* triclinic In4AlGaP2Sb4 (space group P1): r2SCAN mean distance from Ga to its 4 nearest neighbours 2.588 Å
* orthorhombic V6Mo3MnCr2 (space group Cmmm), +2.4% axial strain along [010] at fixed cross-section: r2SCAN lowest optical phonon at the zone centre (negative if imaginary) 145.6 cm⁻¹